Relaxed structures from a DFT study of Be on Al's site at the As core of the 90° Shockley partial in AlAs (F-43m)

They can include metastable forms and reference structures, such as a clean host or a free molecule. Learned potentials proposed many of the starting structures, and made any amorphous part.

The defect in the dipole's cell (Al287As288Be, net moment 1 μB), relaxed in r2SCAN:
576
Lattice="19.6482 -19.728 0.0167 22.0094 19.728 -0.0284 0 0 16.0645" pbc="T T T"
As 20.434 -16.854 0.012
Al 22.731 -16.022 0.015
As 15.674 -13.564 0.013
As 22.631 -13.561 0.008
Al 18 -12.739 0.012
As 10.988 -10.275 0.024
As 17.976 -10.274 0.007
Al 20.3 -9.453 0.005
As 20.343 -6.989 0.003
As 27.231 -6.996 0
Al 22.664 -6.159 0.001
Al 29.539 -6.2 0.022
Al 8.619 -6.125 0.016
As 36.272 -3.794 -0.003
As 8.534 -3.658 0.017
As 22.8 -3.696 -0.003
As 29.608 -3.741 0.02
Al 3.816 -2.865 0.013
Al 25.126 -2.859 -0.005
Al 1.101 0.417 0.016
As 35.459 2.828 0.024
As 21.193 2.875 -0.01
Al 16.676 3.746 -0.008
Al 23.529 3.713 -0.009
Al 37.781 3.699 -0.008
As 30.652 6.097 0.044
As 16.739 6.188 0.002
As 23.636 6.173 -0.003
Al 19.044 6.996 -0.003
Al 25.97 6.987 0.005
Al 32.982 6.958 0.012
As 12.154 9.428 -0.012
As 19.062 9.448 0.004
As 26.002 9.454 0
Al 14.457 10.225 0.026
Al 21.365 10.28 -0.004
Al 28.332 10.278 0.013
As 21.322 12.741 -0.008
As 28.306 12.749 -0.004
Al 16.716 13.489 -0.002
Al 23.63 13.566 -0.011
As 23.514 16.026 -0.022
Al 18.877 16.831 -0.02
As 3.445 -0.417 0.075
Al 7.99 0.43 0.055
Al 30.656 3.601 0.146
As 14.427 12.667 0.074
Al 31.916 -2.961 0.245
Al 14.08 0.631 0.159
As 32.385 -0.558 0.843
Al 11.523 0.64 1.533
As 34.735 -0.611 1.756
As 12.254 -3.599 1.87
As 28.996 -0.436 1.943
Al 24.386 0.425 1.932
As 10.961 2.978 1.933
As 16.973 -16.846 2.015
Al 19.285 -16.017 2.02
As 19.172 -13.559 2.017
As 26.063 -13.52 1.992
Al 14.462 -12.78 2.021
Al 21.482 -12.736 2.015
As 14.472 -10.292 2.015
As 21.453 -10.276 2.01
As 28.336 -10.271 1.996
Al 16.808 -9.458 2.017
Al 30.65 -9.515 2.008
Al 9.826 -9.412 2.035
Al 23.759 -9.442 2.01
As 30.642 -7.086 2.013
As 16.857 -6.985 2.019
As 23.798 -6.985 2.006
As 9.838 -6.915 2.024
Al 19.197 -6.166 2.012
Al 26.108 -6.166 2.004
Al 12.189 -6.088 1.957
As 5.037 -3.668 2.028
As 19.335 -3.701 2.014
As 26.223 -3.706 1.996
Al 35.132 -3.034 2.016
Al 14.684 -2.851 1.98
Al 21.679 -2.862 2
Al 28.528 -2.865 2.011
As 22.025 -0.411 1.982
Al 17.51 0.419 2.008
Al 39.313 0.428 1.972
As 4.229 2.871 2.002
As 17.752 2.872 2.002
As 24.695 2.877 1.987
Al 34.115 3.54 2.027
Al 20.068 3.705 2.001
Al 27.07 3.675 1.999
Al 6.486 3.764 1.971
Al 13.238 3.816 2.001
As 27.142 6.148 2.007
As 34.139 6.056 2.005
As 13.292 6.242 2.005
As 20.174 6.163 2.005
Al 8.708 7.021 1.959
Al 15.605 6.993 2.014
Al 22.488 6.999 2.005
As 15.61 9.434 2.03
As 29.514 9.441 2.022
As 22.521 9.461 2.006
Al 17.907 10.255 2.014
Al 24.841 10.289 2.007
As 17.866 12.707 2.015
As 24.812 12.755 2.001
Al 20.155 13.549 2.002
Al 27.134 13.592 2.006
As 20.036 16.007 1.988
Al 22.323 16.849 1.984
As 21.989 19.304 1.986
Al 32.93 -6.294 2.121
Al 7.362 -2.792 2.059
As 15.188 -0.423 2.054
Al 4.654 0.427 2.054
Al 29.493 6.95 2.051
As 7.051 -0.339 2.175
As 31.741 2.635 2.152
As 32.881 -3.868 2.265
Be 31.084 0.391 2.439
As 11.814 -0.415 3.746
Al 11.185 -2.801 3.938
As 38.111 -0.423 3.924
Al 27.757 0.406 3.856
Al 35.72 0.407 3.874
As 20.441 -16.853 4.025
Al 22.74 -16.023 4.03
As 15.673 -13.573 4.023
As 22.628 -13.567 4.022
Al 17.998 -12.745 4.022
Al 24.924 -12.736 4.017
As 10.99 -10.285 4.035
As 17.979 -10.281 4.019
As 24.885 -10.286 4.015
Al 20.301 -9.457 4.018
Al 27.187 -9.484 4.007
Al 13.314 -9.416 4.015
As 20.347 -6.995 4.014
As 27.189 -7.047 4.011
As 13.339 -6.922 3.997
Al 29.503 -6.319 4.018
Al 22.665 -6.159 4.011
Al 15.697 -6.131 4.022
Al 8.681 -6.022 4.037
As 29.5 -3.905 3.993
As 36.278 -3.77 4.043
As 15.801 -3.656 4.03
As 22.798 -3.701 4.005
As 8.707 -3.5 4.043
Al 3.794 -2.873 4.027
Al 18.188 -2.86 4.016
Al 25.12 -2.869 3.995
As 3.452 -0.42 4.016
As 25.434 -0.418 3.962
Al 1.125 0.421 3.998
Al 20.908 0.422 4.009
As 28.215 2.839 4.027
As 14.328 2.878 3.979
As 21.203 2.874 4.004
As 35.438 2.852 3.999
As 7.558 3.015 4.005
Al 16.631 3.698 4.012
Al 23.54 3.707 3.997
Al 37.777 3.691 3.985
Al 9.848 3.804 3.986
As 9.854 6.242 3.963
As 16.722 6.153 4.02
As 23.648 6.173 4.007
Al 32.984 6.945 4.013
Al 12.152 7.027 4.013
Al 19.028 6.977 4.014
Al 25.981 6.997 4.01
As 19.054 9.432 4.017
As 12.148 9.459 4.015
As 26.022 9.472 4.011
Al 14.463 10.215 4.046
Al 21.356 10.271 4.014
Al 28.355 10.312 4.021
As 21.315 12.73 4.009
As 28.359 12.803 4.009
Al 16.717 13.505 4.03
Al 23.621 13.558 4.006
As 23.499 16.017 3.994
Al 18.874 16.853 3.986
As 18.546 -0.411 4.055
Al 14.094 0.419 4.073
Al 30.641 3.581 4.108
As 30.65 6.082 4.075
As 14.444 12.647 4.088
Al 31.699 -2.985 4.258
Al 8.037 0.618 4.283
As 31.203 -0.559 4.659
Al 10.349 0.615 5.41
As 28.928 -0.605 5.753
As 34.81 -0.481 5.929
Al 39.296 0.418 5.937
As 10.982 2.942 5.949
As 16.952 -16.854 6.024
Al 19.272 -16.028 6.031
As 19.163 -13.567 6.033
As 26.059 -13.521 6.039
Al 14.506 -12.733 6.031
Al 21.475 -12.745 6.031
As 14.491 -10.259 6.02
As 21.444 -10.284 6.028
As 28.336 -10.269 6.017
Al 23.75 -9.454 6.021
Al 30.645 -9.492 6.042
Al 9.828 -9.415 6.041
Al 16.824 -9.445 6.025
As 30.639 -7.057 6.048
As 16.87 -6.979 6.017
As 23.779 -7 6.022
As 9.841 -6.918 6.04
Al 19.206 -6.162 6.02
Al 26.09 -6.201 6.019
Al 12.188 -6.075 6.024
As 26.173 -3.751 6.014
As 5.006 -3.704 6.027
As 19.344 -3.702 6.013
As 12.249 -3.582 6.028
Al 28.487 -3.015 5.988
Al 21.686 -2.864 6.012
Al 35.119 -2.942 6.035
Al 7.316 -2.813 6.037
As 22.038 -0.415 6.007
Al 24.37 0.437 5.983
As 4.212 2.875 6.029
As 17.748 2.866 6.019
As 24.679 2.887 6.013
Al 13.265 3.743 5.996
Al 20.066 3.696 6.012
Al 27.039 3.699 6.005
Al 34.266 3.679 6.047
Al 6.48 3.76 6.039
As 13.29 6.189 6.003
As 20.173 6.158 6.02
As 27.133 6.165 6.026
As 34.192 6.15 6.024
Al 8.709 7.017 5.984
Al 15.595 6.98 6.031
Al 22.488 6.989 6.016
As 22.518 9.451 6.02
As 29.511 9.453 6.034
Al 17.908 10.243 6.026
Al 24.837 10.275 6.019
As 17.874 12.692 6.026
As 24.8 12.738 6.013
Al 20.157 13.555 6.015
Al 27.119 13.566 6.012
As 20.036 16.017 5.997
Al 22.324 16.857 6
As 22.006 19.316 5.976
Al 32.939 -6.282 6.105
Al 14.664 -2.803 6.061
As 6.747 -0.412 6.11
Al 4.471 0.414 6.068
Al 17.385 0.42 6.069
Al 29.481 6.967 6.054
As 15.608 9.424 6.051
As 32.898 -3.846 6.183
As 15.001 -0.355 6.192
As 31.938 2.82 6.166
Al 32.562 0.421 6.431
As 10.215 -0.411 7.691
Al 10.834 -2.794 7.94
As 25.569 -0.413 7.941
Al 27.967 0.414 7.883
Al 35.956 0.397 7.889
As 20.428 -16.855 8.043
Al 22.725 -16.023 8.048
As 15.678 -13.561 8.043
As 22.629 -13.561 8.041
Al 18.003 -12.737 8.043
Al 24.916 -12.697 8.034
As 17.978 -10.271 8.038
As 24.896 -10.249 8.031
Al 20.301 -9.451 8.036
Al 13.323 -9.437 8.032
Al 27.205 -9.447 8.024
As 13.369 -6.96 8.009
As 20.343 -6.986 8.034
As 27.228 -6.995 8.031
Al 15.719 -6.154 8.029
Al 22.664 -6.157 8.03
As 36.274 -3.795 8.024
As 15.855 -3.695 8.023
As 22.799 -3.693 8.024
As 29.603 -3.743 8.044
Al 3.811 -2.866 8.045
Al 18.218 -2.872 8.026
Al 25.126 -2.858 8.014
As 18.593 -0.429 8.016
As 38.265 -0.434 7.981
Al 20.914 0.424 8.004
As 35.473 2.831 8.043
As 7.625 2.878 8.015
As 21.2 2.876 8.023
As 28.245 2.858 7.998
As 14.409 3.017 8.017
Al 23.532 3.713 8.02
Al 37.795 3.703 8.02
Al 9.875 3.775 7.959
Al 16.692 3.764 8.029
As 9.851 6.216 7.983
As 16.756 6.203 8.037
As 23.638 6.172 8.029
Al 12.156 6.994 8.011
Al 19.054 7.007 8.031
Al 25.971 6.986 8.034
Al 32.988 6.962 8.034
As 12.152 9.43 8.02
As 19.067 9.457 8.037
As 26.001 9.451 8.033
Al 21.368 10.284 8.028
Al 28.33 10.271 8.043
As 21.322 12.744 8.025
As 28.3 12.739 8.027
Al 16.717 13.487 8.029
Al 23.63 13.567 8.022
As 23.51 16.026 8.011
Al 18.88 16.83 8.011
As 10.989 -10.273 8.055
Al 29.538 -6.207 8.05
Al 8.61 -6.133 8.05
As 8.517 -3.675 8.052
As 3.437 -0.418 8.111
Al 1.097 0.416 8.051
Al 7.925 0.404 8.079
Al 30.641 3.624 8.121
As 30.652 6.11 8.069
Al 14.455 10.227 8.058
As 14.425 12.671 8.102
Al 31.921 -3.016 8.258
Al 13.977 0.619 8.281
As 32.468 -0.608 8.757
Al 11.651 0.611 9.386
As 34.766 -0.615 9.782
As 12.261 -3.582 9.889
As 16.975 -16.845 10.05
As 19.172 -13.559 10.05
As 26.062 -13.525 10.024
Al 21.482 -12.737 10.048
As 14.475 -10.284 10.046
As 21.451 -10.277 10.043
As 28.334 -10.27 10.027
Al 16.812 -9.454 10.048
Al 30.649 -9.515 10.039
Al 23.757 -9.445 10.042
As 30.641 -7.084 10.045
As 16.859 -6.982 10.049
As 23.79 -6.988 10.038
Al 19.197 -6.163 10.043
Al 26.1 -6.178 10.036
Al 12.192 -6.07 9.985
As 19.337 -3.699 10.044
As 26.198 -3.717 10.028
Al 35.144 -3.045 10.049
Al 21.679 -2.859 10.03
Al 28.508 -2.928 10.045
Al 14.704 -2.822 10.011
As 28.85 -0.469 9.966
As 22.031 -0.409 10.011
Al 24.387 0.428 9.957
Al 39.316 0.43 10.011
As 4.222 2.868 10.034
As 10.968 2.935 9.954
As 17.772 2.87 10.034
As 24.698 2.879 10.02
Al 20.077 3.707 10.035
Al 27.069 3.676 10.03
Al 6.482 3.756 9.997
Al 13.231 3.805 9.996
As 27.143 6.148 10.039
As 34.147 6.078 10.037
As 13.295 6.237 10.034
As 20.181 6.165 10.038
Al 8.707 7.021 9.987
Al 15.604 6.996 10.043
Al 22.492 7 10.038
As 22.523 9.462 10.038
Al 17.908 10.258 10.046
Al 24.841 10.288 10.04
As 17.865 12.709 10.048
As 24.81 12.753 10.033
Al 20.155 13.55 10.035
Al 27.132 13.588 10.037
As 20.036 16.008 10.022
Al 22.323 16.85 10.019
As 21.993 19.305 10.028
Al 19.287 -16.017 10.055
Al 14.475 -12.769 10.053
Al 9.829 -9.409 10.067
As 9.843 -6.913 10.055
As 5.031 -3.674 10.06
Al 7.355 -2.798 10.092
As 15.282 -0.426 10.08
Al 4.642 0.423 10.094
Al 17.556 0.411 10.052
Al 34.193 3.578 10.055
Al 29.49 6.954 10.082
As 15.61 9.438 10.062
As 29.516 9.443 10.054
Al 32.932 -6.301 10.155
As 7.025 -0.348 10.219
As 31.763 2.779 10.187
As 32.886 -3.868 10.299
Al 31.085 0.404 10.509
As 11.802 -0.396 11.697
Al 27.709 0.415 11.93
Al 35.716 0.411 11.931
Al 24.924 -12.739 12.047
As 24.884 -10.288 12.047
Al 27.186 -9.488 12.039
Al 13.315 -9.412 12.047
As 20.345 -6.995 12.047
As 27.185 -7.05 12.045
As 13.34 -6.918 12.024
Al 22.661 -6.161 12.045
As 29.491 -3.914 12.039
As 22.79 -3.701 12.039
Al 18.194 -2.859 12.049
Al 25.111 -2.875 12.035
Al 11.198 -2.77 11.955
As 25.404 -0.42 12.005
As 38.104 -0.424 11.958
Al 1.131 0.422 12.043
Al 14.091 0.4 12.033
As 14.326 2.868 11.987
As 21.21 2.876 12.041
As 35.446 2.855 12.046
As 7.562 3.01 12.031
Al 16.625 3.694 12.027
Al 23.544 3.709 12.034
Al 37.788 3.694 12.023
Al 9.853 3.801 11.969
As 9.854 6.241 11.989
As 16.723 6.15 12.047
As 23.65 6.174 12.041
Al 12.151 7.027 12.032
Al 19.028 6.976 12.043
Al 25.983 6.997 12.046
As 19.054 9.431 12.049
As 12.147 9.46 12.047
As 26.024 9.472 12.044
Al 21.357 10.271 12.046
As 21.316 12.731 12.042
As 28.362 12.803 12.04
Al 23.622 13.559 12.039
As 23.5 16.018 12.028
Al 18.874 16.851 12.021
As 20.443 -16.853 12.062
Al 22.743 -16.025 12.064
As 15.674 -13.571 12.057
As 22.629 -13.568 12.056
Al 18 -12.744 12.056
As 10.991 -10.282 12.068
As 17.979 -10.28 12.052
Al 20.301 -9.457 12.05
Al 29.501 -6.331 12.054
Al 15.7 -6.133 12.054
Al 8.685 -6.018 12.065
As 36.277 -3.77 12.082
As 15.808 -3.662 12.059
As 8.716 -3.498 12.069
Al 3.795 -2.874 12.059
As 3.462 -0.419 12.069
As 18.589 -0.416 12.097
Al 20.935 0.422 12.053
As 28.214 2.84 12.064
As 30.647 6.102 12.116
Al 32.989 6.951 12.055
Al 14.462 10.217 12.078
Al 28.356 10.313 12.055
As 14.443 12.65 12.126
Al 16.718 13.503 12.065
Al 30.629 3.616 12.194
Al 31.702 -3.037 12.308
Al 8.047 0.613 12.305
As 31.19 -0.619 12.845
Al 10.384 0.628 13.382
As 28.877 -0.614 13.815
As 28.337 -10.27 14.049
As 19.344 -3.705 14.049
As 12.251 -3.587 14.048
Al 28.473 -3.033 14.041
As 34.784 -0.484 13.973
Al 24.369 0.438 14.042
Al 39.29 0.418 13.976
As 17.736 2.867 14.045
As 24.681 2.888 14.05
As 10.97 2.954 13.957
Al 13.248 3.748 13.979
Al 20.062 3.696 14.044
As 13.289 6.191 14.028
Al 8.712 7.017 14.01
Al 22.487 6.989 14.049
As 24.803 12.74 14.045
Al 20.157 13.554 14.048
Al 27.124 13.569 14.043
As 20.036 16.017 14.032
Al 22.325 16.857 14.034
As 22.001 19.315 14.012
As 16.952 -16.854 14.063
Al 19.273 -16.028 14.067
As 19.162 -13.568 14.067
As 26.063 -13.521 14.071
Al 14.505 -12.733 14.066
Al 21.475 -12.746 14.064
As 14.49 -10.259 14.052
As 21.442 -10.286 14.061
Al 23.749 -9.456 14.053
Al 30.646 -9.493 14.074
Al 9.829 -9.414 14.077
Al 16.824 -9.447 14.059
As 30.639 -7.059 14.085
As 16.869 -6.982 14.051
As 23.775 -7.003 14.055
As 9.842 -6.917 14.07
Al 32.938 -6.284 14.147
Al 19.206 -6.165 14.055
Al 26.086 -6.208 14.056
Al 12.19 -6.08 14.052
As 26.16 -3.758 14.052
As 5.014 -3.7 14.059
Al 21.686 -2.865 14.051
Al 35.116 -2.942 14.074
Al 7.329 -2.819 14.06
Al 14.663 -2.829 14.086
As 22.042 -0.418 14.059
Al 4.505 0.417 14.114
Al 17.405 0.42 14.086
As 4.223 2.875 14.063
Al 27.041 3.698 14.058
Al 34.263 3.68 14.094
Al 6.489 3.761 14.062
As 20.17 6.157 14.051
As 27.134 6.165 14.06
As 34.191 6.15 14.062
Al 15.594 6.979 14.053
Al 29.48 6.971 14.106
As 15.608 9.422 14.082
As 22.518 9.452 14.052
As 29.511 9.456 14.07
Al 17.908 10.242 14.058
Al 24.838 10.276 14.051
As 17.874 12.691 14.06
As 32.898 -3.847 14.245
As 6.798 -0.41 14.166
As 15.006 -0.373 14.168
As 31.935 2.819 14.218
Al 32.567 0.431 14.59
As 10.355 -0.387 15.726
Al 35.937 0.391 15.936
As 13.367 -6.963 16.041
Al 10.864 -2.81 15.976
As 25.578 -0.417 15.988
As 38.251 -0.435 16.013
Al 20.902 0.423 16.046
Al 27.98 0.407 15.99
As 7.633 2.889 16.05
As 28.249 2.856 16.037
As 14.35 3.029 16.043
Al 9.876 3.788 15.968
As 9.854 6.223 16.016
Al 12.159 6.994 16.039
Al 24.918 -12.696 16.064
As 24.897 -10.248 16.063
Al 13.322 -9.441 16.066
Al 27.207 -9.447 16.057
Al 15.717 -6.161 16.063
As 15.852 -3.698 16.058
Al 18.217 -2.878 16.061
As 18.572 -0.431 16.055
